[r2SCAN+rVV10] m-HfO2(-111) chlorinated to 9.2 Cl per nm², ligand transfer Cl* + HBr → Br* + HCl, which hands Br to a top Hf atom (originally bonded to 4 O and 3 Cl), 1.31 nm² cell (remark: not checked against measurements; includes the strain of a crowded layer): adsorption energy E_ads prior to reaction, with negative values for exothermic adsorption = -0.23 eV
[RPBE//rev-vdW-DF2] reaction CH3Br* → CH3* + Br* on Al-terminated D023-ZrAl3(110): activation energy from the adsorbed reactant = 0.21 eV, apparent activation energy relative to the gas-phase reactant = 0.18 eV
[PBE0-D3(BJ)/SMD//B3LYP-D4] the aqueous reaction S(O)2(OH)(OOH) + H16OSi10 (SMILES O[Si]12[SiH2][SiH]3[SiH2][SiH]([SiH2][SiH]([SiH2]3)[SiH2]1)[SiH2]2) → H2SO4 + H16O2Si10 (SMILES O[Si]12O[SiH2][SiH]3[SiH2][SiH]([SiH2][SiH]([SiH2]3)[SiH2]1)[SiH2]2), undissociated molecules at 1 mol/L in pure water, no explicit solvent (remark: checked against only a few measurements): free-energy change ΔG from reactants to products at 25 °C = -494.6 kJ/mol
[DFT-LDA] perovskite NaTaO3, (001) film at +2% biaxial strain, space group Amm2 (remark: not checked against measurements; its symmetry isn't settled): elastic strain energy relative to the stress-free state = 44.6 meV per formula unit, mean biaxial stress (negative if compressive) = 5.7 GPa
[rev-vdW-DF2//r2SCAN+rVV10] bulk iron (Im-3m), etch reaction Fe(s) + 2 HCl(g) + NH3(g) → FeCl2(NH3)(g) + H2(g) (remark: only r2SCAN+rVV10 has a lab check's verdict): overall energy of reaction per atom etched = -0.16 eV
[RPBE on r2SCAN geometries] cubic AuAl2 (purple plague) (Fm-3m, no. 225), Be diffusing by the vacancy mechanism, on Al's site, paired with a vacancy of Al, rich limits set by the pure elements or spontaneous vacancies, ignoring other compounds (remark: the same calculation in r2SCAN missed its lab check; diffusion in real samples may be far faster): diffusion activation energy at the equilibrium vacancy concentration under Au-rich conditions = 1.83 eV, diffusion activation energy at the equilibrium vacancy concentration under Al-rich conditions = 2.46 eV
[r2SCAN+rVV10//rev-vdW-DF2] the reaction HI* → H* + I* on Ir(111) precovered with 7.8 Cl per nm², 1.03 nm² cell (remark: not checked against measurements; the layer rearranges into a higher form than its reference, and a lower one may exist; the search may have missed a lower arrangement of the layer): ΔE_rxn (species adsorbed separately) = -0.79 eV
[DFT-LDA] zinc blende ZnO with Li on 25% of the cation sites and B on 25% of the cation sites, stress-free, one quasi-random Zn24Li12B12O48 cell (remark: not checked against measurements): unit-cell dimension a = 4.249 Å
[RPBE//r2SCAN+rVV10] clean Si(100) with a buckled-dimer p(2×2) reconstruction, reaction SiH2Cl2 → SiH2Cl* + Cl* (dissociative adsorption), 1.18 nm² cell (remark: r2SCAN+rVV10 missed its lab check on barriers; a barrierless path may exist): forward barrier from the adsorbed state = 0.11 eV, TS energy relative to isolated reactants = 0.21 eV, E_a,rev = 1.77 eV, largest energy rise from any state to any later state along the reaction coordinate = 0.21 eV
[HSE06 hybrid DFT] interstitial C near the interface of Al2O3 on 4H-SiC(0001), 3.1 Å into the amorphous Al2O3 from interface 1, the Si face, (0001), of 4H-SiC against Al2O3, bonded to 1 Al + 2 O at charge +2, bonded to 4 Al at charge -4 (remark: one site in one model; shallow levels aren't counted; includes a wider rearrangement of the stack; the defect moves or rebonds away from this site; its depth differs with its charge): stable charge state q at E_F = E_V (4H-SiC) = 2 e, stable defect charge in the n-type limit (E_F = E_CBM) of 4H-SiC = -4 e
[DFT (PBEsol)] amorphous InGaZnO4 surface model (OH coverage = 6.9 nm⁻²), band of the O-H stretch of hydrogen-bonded OH bonded to In and Zn (one mode per cell) at the reacting site after the step O-H* + O-AlMe2* → (O)2AlMe* + CH4 (earlier: AlMe3 monomer binds at O-H and loses Me as CH4), 1.2 nm² cell (remark: not checked against measurements; one small patch, and a learned potential made the glass; another conformer than in r2SCAN+rVV10; the product may have lower forms; rough, from few k-points): infrared intensity per cell, sum of the two in-plane polarizations = 790 km/mol
[r2SCAN meta-GGA] a-InZnO (In:Zn = 1:5), Zn atom (bonded to 3 O; to 4 O without the defect; 2.11 Å from the defect) at an O vacancy (charge 0; the missing O was bonded to 1 In and 3 Zn; nearest metals Zn at 1.3 Å, Zn at 1.5 Å, Zn at 2.1 Å, In at 2.6 Å and In at 3.4 Å) (remark: not checked against measurements; a learned potential made the glass; includes a lasting rearrangement of the glass; with the core hole its sign may differ): Zn 1s binding energy shift in the initial-state approximation, relative to the Zn mean in the pristine film = 1.13 eV, initial-state Zn 1s core-level shift (CLS) from the same atom's binding energy in the pristine structure = 0.89 eV
[ωB97X-D3(BJ)] product complex of the gas-phase protolysis Rh(MeCp)(chd) + CH3SH → Rh(CH3S)(chd) + MeCpH, singlet; MeCpH: 1-methylcyclopentadiene, chd: 1,3-cyclohexadiene: molar entropy at 298 K and 1 bar referenced to the isolated reactants = -195.0 J/(mol K), overall charge on the first reactant's atoms by Hirshfeld (stockholder) partitioning = 0.23 e
[rev-vdW-DF2] parallel bilayer of CaI2 along the sliding pathway from AbC/AbC to AbC/BcA stacking, sites lettered from the bottom, anions in capitals (remark: not checked against measurements): lattice constant (fixed at the monolayer value) = 4.460 Å
[HSE06 hybrid DFT] β-Si3N4 (P63/m), vacancy of N next to interstitial H, on the N site with 3 Si neighbours at a mean 1.74 Å, net spin 0 μB at charge 0 and 1 μB at charge -1, in a metastable form at charge 0 (remark: one charge is never the lowest (negative U)): ΔQ (0/-1) = 2.64 amu^½ Å, maximum displacement of any atom between the q = 0 and q = -1 geometries = 0.63 Å
[PBEsol on r2SCAN geometries] hexagonal ZrB2 (zirconium diboride) (P6/mmm, no. 191), Fe diffusing by the vacancy mechanism, on Zr's site, paired with a vacancy of Zr (remark: not checked against measurements; may not be converged with the cell's size): binding energy of the solute–vacancy pair (positive values mean binding) = 0.05 eV
[r2SCAN+rVV10] hydroxylated α-cristobalite SiO2(101) (single silanols, 4.9 OH/nm²), reaction O-La(iPrCp)2* + H2O + H2O → O-La(iPrCp)(OH)* + iPrCpH + H2O (co-reactant's ligand exchange; following O-H* + La(iPrCp)3 → O-La(iPrCp)2* + iPrCpH; the grafted La is bonded to two O and two OH of the surface), 1.63 nm² cell: ZPE correction to the activation energy relative to the adsorbed state = -0.18 eV, vibrational zero-point contribution to the saddle-point energy relative to the reactants at infinite separation = 0.04 eV, zero-point correction to the co-adsorption energy of both molecules before reaction = 0.23 eV, zero-point energy correction to the reaction energy (separated reactants to separated products) = 0.04 eV
[r2SCAN+rVV10] a 5-atom Rh cluster on bare monoclinic ZrO2(-111), lowest heaped or upright form: d_min(Rh-Rh) in the cluster = 2.44 Å, shortest adsorbate–O(surface) distance = 2.02 Å, net Bader charge of the cluster = 0.15 e, m_s of the cluster (Hirshfeld, net) = 4.8 μ_B, cluster adhesion energy referenced to the unrelaxed gas-phase cluster in its supported shape (positive means bound) = 6.78 eV
[r2SCAN meta-GGA] 2H-MoS2 (P63/mmc), Re on Mo's site next to a vacancy of S, 2H polytype, at the measured lattice, charge +1, atom: Re with 5 S at 2.34 to 2.37 Å, part of the defect: ground-state q_Bader(Re) = 0.72 e
[r2SCAN+rVV10//rev-vdW-DF2] SiH2CH3 adsorbed on Si-terminated MnP-type RhSi(011) (axes b < a < c) precovered with 12.6 Si per nm², 1.58 nm² cell (remark: the same calculation in rev-vdW-DF2 missed its lab check on clean surfaces; the search may have missed a lower arrangement of the layer): ΔE_f (vs. CH4(g), SiH4(g), H2(g)) = -0.57 eV, ΔΔE_ads vs. clean surface (positive = weaker binding) = 0.56 eV
[harmonic transition-state theory on r2SCAN+rVV10//rev-vdW-DF2] RuF5* → RuF4* + F* on Ru/Si-terminated CsCl-type RuSi(110) with 10.3 H/nm² preadsorbed, 0.97 nm² cell (remark: the same calculation in rev-vdW-DF2 missed its lab check on clean surfaces' barriers; the barrier may be far too high, as the path may not begin at the reactant's lowest pose; the layer rearranges into a higher form than its reference, and a lower one may exist; the barrier may be far too high, as the top wasn't joined to the reactant; no saddle, as the path falls straight to the products; may be too fast, as any rise to the separated fragments isn't counted): common logarithm of the reaction probability per surface collision from the gas phase at 300 °C, layer blocking not included = 0.0
[harmonic transition-state theory on rev-vdW-DF2] the reaction SiH3Cl* → SiH2Cl* + H* on Ni/Si-terminated NiSi(111) precovered with 1.9 (EtCp) per nm², 1.54 nm² cell (remark: this method missed its lab check on clean surfaces' barriers; no saddle, as the path falls straight to the products): log10 of the backward rate constant in site⁻¹ s⁻¹ at 300 °C and unit coverages = 1.5, common logarithm of the reaction probability per surface collision from the gas phase at 300 °C, layer blocking not included = -0.5
[r2SCAN+rVV10] individual Ge atom on the (100) surface of Ni (remark: this method missed its lab check on barriers): lowest hopping diffusion barrier = 0.773 eV, barrier for replacement of a surface-layer atom by the adatom (exchange process) = 1.095 eV
[B3LYP-D4/C-PCM] second transition state in the aqueous oxidation of the Si-H bond of SiH2(OH)-H by H2O2, 3 further explicit waters, etchant at 1 mol/L, multistep oxidation; at this point: H-O forms, Si-H breaks, O-O breaks and H transfer: d(Si–H) for the bond to the leaving group = 1.573 Å, imaginary frequency magnitude = 545 cm^-1
[r2SCAN meta-GGA] cubic MgO (magnesium oxide) (Fm-3m, no. 225), (210)-oriented surface, 15.9 Å slab, with a stepped cut in a cell of 4.20 × 9.38 Å, for the Mg atom 1.80 Å below the outermost atom: net Bader charge = 1.66 e, minimum Mg-O distance = 2.029 Å
[LAK on r2SCAN geometries] amorphous Ga-Zn oxide (Ga:Zn = 1:5), Zn atom (bonded to 4 O; 3.37 Å from the defect) at an O vacancy holding one H (charge -1; as H on metal; the missing O was bonded to 4 Zn; nearest metals Zn at 1.6 Å, Zn at 1.8 Å, Zn at 1.8 Å, Zn at 2.5 Å and Zn at 3.4 Å) (remark: such values missed their lab check; a learned potential made the glass; metals trap two of the electrons, and in HSE06 such forms are almost never as stable as charge +1): ⁶⁷Zn quadrupolar coupling constant C_Q = 29.5 MHz
[HSE06-D3(BJ)//r2SCAN+rVV10] (10-10) surface of AlN with one NH2 bonded to each outermost aluminum atom and one H to each outermost nitrogen atom, etch step *Al + *NH + HF(g) + HF(g) → *Al-F + *NH-H + HF(g) (HF splitting its H-F bond over Al and NH, with a second HF as the proton's relay), 0.93 nm² cell (remark: not checked against measurements; a higher saddle may lie on the way; other bonds change too; the saddle covers only a later part of the step; the saddle covers only part of the step): backward barrier from the surface-bound products = 0.05 eV
[ωB97M-V//ωB97X-D3(BJ)] gaseous MoCl4(NiPr2), name: tetrachloro(diisopropylamido)molybdenum (remark: not checked against measurements): IP_ad = 8.32 eV
[r2SCAN on HSE06 geometries] wurtzite GaN (P63mc), As on N's site next to Mg on Ga's site, charge 0, spin 1/2, about C3v symmetry, nucleus: Ga with 4 N at 1.91 to 1.96 Å, 3.7 Å from the atom with the most spin, mean of 6 alike (remark: the isotropic part lacks core polarization; in a test radical the isotropic part was over 25% off the all-electron value): A_iso(⁶⁹Ga) = -9.77 MHz, dipolar hyperfine coupling T(⁶⁹Ga) (A∥ = A_iso + 2T) = 0.30 MHz
[r2SCAN with HSE06 band edges] tetragonal ZrSiO4 (zirconium silicate) (I4_1/amd, no. 141), interstitial Mn atom, in the growth that favours it most, with chemical potentials relative to the elements of -0.03 eV for Mn (remark: a lower state may be missing; not checked against measurements): formation energy with the Fermi level at midgap = 2.03 eV
[HSE06 hybrid DFT] an O vacancy near the interface of GeO2 on Ge(001), 2.7 Å into the amorphous GeO2 from interface 1, at a site bonded to 2 Ge (remark: one site in one model; shallow levels aren't counted): stable charge state throughout the Ge band gap = 0.00 e
[HSE06 ΔSCF on r2SCAN geometries] amorphous Ga-Zn oxide (Ga:Zn = 1:1), Ga atom (neighbours O at 1.81, 1.91, 1.92, 2.02 and 2.02 Å; nearest metal Zn at 2.82 Å), defect-free, quenched sample 3 (remark: not checked against measurements; a learned potential made the glass): gallium 2p core-level binding energy minus its mean value in the film without defects = -0.11 eV